First-principles data

IGZO (InGaZnO$_4$) (#10), N substituting for O, Ga and Zn ordered in rows, charge +4, C1 symmetry by r²SCAN (remark: further local modes may be missing) => mean N–O distance (defect N to 2 O neighbours) 1.364 Å, net integrated spin magnetization 1 μB
bixbyite In2O3 (Ia-3), N on O's site next to a vacancy of In, charge +4, C1 symmetry by PBEsol at r2SCAN's lattice (remark: further local modes may be missing) => mean N–O distance (defect N to 2 O neighbours) 1.239 Å